DFT results

When AgLu2Ge2 in P4/mbm (with the lattice vectors of AgY2Ge2) is calculated with DFT (PBE), the nearest-neighbor distance averaged over all atoms is 2.770 Å and the average of the 15 shortest interatomic distances from the Lu site is 3.346 Å.